formula  symmetry  method  average interband dielectric loss factor ε″ over the 800–2500 nm band
Ca$_2$Au$_3$Sn  Pmm2  DFT-r2SCAN  24